Computed values

Compound & Space group & System & Method & Result \\
\hline
tetragonal Cs$_2$ZnAlAs$_2$Br & I$\bar{4}$m2 & - & r²SCAN & volume 29.9 Å³ per atom \\
orthorhombic SiB$_2$O$_5$ & Pbam & - & r²SCAN & volume 7.6 Å³ per atom \\
LiBe2AlS4 & Pc & - & r²SCAN & shear modulus 41 GPa; Young's modulus 105 GPa \\
tetragonal NbV$_3$O$_4$(AsO$_4$)$_4$ & P4 & - & r²SCAN+rVV10 & density 4.44 g/cm³; energy above competing phases 9 meV/atom; cohesive energy 5.17 eV/atom \\
orthorhombic CsAgSiTe$_3$ & P222$_1$ & - & r²SCAN+rVV10 & volume 37.0 Å³ per atom \\
Ti$_3$SiC$_2$ MAX phase & - & (10$\bar{1}$4) facet & r²SCAN & surface energy 2.67 J/m² \\
trigonal Hf$_2$NH & P$\bar{3}$m1 & - & PBEsol & bulk modulus 213 GPa \\
Cu2BeO3 & Pmmn & - & r²SCAN+U+rVV10, with HSE06's ε∞ & static dielectric constant 12.1 \\
α-V$_3$S & - & - & r²SCAN & shear modulus 104 GPa; Young's modulus 268 GPa \\
orthorhombic Sc$_4$NiB$_6$ & Cmmm & spin-orbit: if heavy & r²SCAN & resistivity at 300 K of a square wire 8 nm wide in r2SCAN, with any correction for spin-orbit coupling 14.6 μΩ cm \\
YO & P4/nmm & - & r²SCAN & density 6.29 g/cm³; cohesive energy 6.48 eV/atom; states at Fermi level 0.346 per eV per atom \\
orthorhombic InGe$_3$P & Imm2 & - & Meep, on r²SCAN with the gap of HSE06 & wire-grid extinction ratio at 365 nm 32.9 dB; wire-grid transmittance at 365 nm 62 % \\